DFT results

Q: What does HSE12 give for Ca<sub>2</sub>OsBiO<sub>6</sub> [R-3] (-2% biaxial strain in the (0001) plane)?
A: The magnetic moment per atom is 0.30 μ_B/atom.

Q: What does r²SCAN+D4 give for C<sub>10</sub>H<sub>10</sub>Br<sub>6</sub>IN<sub>2</sub>P [C2/m]?
A: The electron effective mass m* is 0.82 m0.